Calculated properties

crystal, space group, case, method, remark, result
Ag1 O3 Pd1, Cmmm, -, PBEsol+DMFT, -, largest lasting moment of a d shell in the paramagnet 0.028 μB; largest instantaneous moment of a d shell 1.142 μB
Pt2 S3 Se3 V1, Cm, "ultrathin sheet, N = 2 layers", r2SCAN+D3(BJ), -, net moment 0.11 μB per atom
TaIr4Al5, P4/mmm, "(101) surface, 8.7 Å film", SCAN+rVV10, -, density of states within about 0.2 eV of the Fermi level 0.393 states/eV per atom
Cl2 Fr3 H1, P-3m1, "substitutional Rb impurity at the Fr site (Rb_Fr) (next to 3 Cl and 3 H), substituted fraction x = 1/12", hybrid DFT (HSE06), doubtful: it includes the strain energy of another functional's geometry, substitution energy -0.06 eV
Pt4 Ti1(001) slab, Imma, slab thickness = 14.0 Å, DFT (r2SCAN), -, work function 4.85 eV
Ti2Pt2InBi, I-42d, "(110) surface, 6.6 Å film", rMS-RPBEl, -, work function 4.00 eV
Hg1 Te6 Zn5, R3, "neutral Zn-on-Te antisite (Zn_Te) (site 2 of 4), 24-atom simulation cell", PBEsol+U, "doubtful: the moment doesn't fit the electron count, so bands are partly filled on this k-mesh", net spin moment of the cell 0.521 μB; largest spin moment on one atom 0.071 μB
La7Bi3N2, I4/mmm, -, HISS, -, density of states within about 0.4 eV of the Fermi level 0.602 states/eV per atom
Li1 Mg1 Pd1 Sn1, F-43m, -, rev-vdW-DF2, -, density of states within about 0.4 eV of the Fermi level 0.273 states/eV per atom
Co1 Ga4 Ir2, R-3m, "substitutional Ru impurity at the Ir site (Ru_Ir), substituted fraction x = 1/8", DFT-PBEsol, -, substitution energy 0.61 eV
MoSi2-type Au2Al, -, "substitutional Pb impurity at the Al site (Pb_Al), substituted fraction x = 1/9", AM05, -, density of states within about 0.4 eV of the Fermi level 0.281 states/eV per atom
Ni1 Ru1 W2, P4/mmm, "substitutional Ir impurity at the Ru site (Ir_Ru), substituted fraction x = 1/8", hybrid DFT (HSE06), -, density of states within about 0.4 eV of the Fermi level 0.402 states/eV per atom
B1 Ga2 Ru2 Y1, P4/mmm, "substitutional Ir impurity at the Ru site (Ir_Ru), substituted fraction x = 1/8", DFT (r2SCAN), -, lattice constant a 4.153 Å; lattice constant c 5.434 Å; mean distance from the doped site to its 2 nearest neighbours 2.093 Å; change in volume per atom 0.168 %
VGe2, P6222, "(11-20) surface, 6.3 Å film", DFT (LDA), -, computed band gap 0.00 eV
As3 Se1 Te4 Y8, R-3m, "neutral Te self-interstitial (Te_i), 32-atom simulation cell", hybrid DFT (HSE06), -, density of states within about 0.4 eV of the Fermi level 0.274 states/eV per atom
Al1 In1 P1 Sb1(001) slab, P2_1/m, slab thickness = 9.7 Å, r2SCAN+SOC, -, density of states within about 0.2 eV of the Fermi level 0.387 states/eV per atom
Al2 Ba1 Pt2(100) slab, P4/nmm, slab thickness = 11.1 Å, DFT (r2SCAN), -, computed band gap 0.00 eV
CaPt2Ga2, P4/nmm, "(100) surface, 4.1 Å film", DFT-PBEsol, doubtful, density of states within about 0.2 eV of the Fermi level 0.313 states/eV per atom
C1 Hf2 Rh6, Fm-3m, -, PET-OMAD-S (machine-learned potential), -, energy of formation -0.76 eV per atom
NbWS4, R3m, "neutral W-on-Nb antisite (site 2 of 2), 36-atom cell", HSEsol+SOC, -, density of states within about 0.4 eV of the Fermi level 0.271 states/eV per atom
As1 Co1 Hf1 Zr1, -, "(100) thin film, ~10 Å thick, indexed on the ordered crystal's axes, outermost As replaced by Bi", HSEsol, -, computed band gap 0.00 eV
Pd2Cu13, P-1, "Pt substituting for Pd, 1 in 4", r2SCAN+SOC, -, density of states within about 0.4 eV of the Fermi level 0.306 states/eV per atom
Ba1 Pt2 Zn2(100) slab, I4/mmm, slab thickness = 8.6 Å, HSE12s, -, work function 3.31 eV
C1 N2 Ti9 Zn3, P-3m1, -, DFT (r2SCAN), -, density 5.330 g/cm³; mean distance to the nearest neighbour 2.221 Å; lattice constant a 5.811 Å; lattice constant c 7.105 Å; mean distance from N to its 6 nearest neighbours 2.049 Å; mean distance from C to its 6 nearest neighbours 2.062 Å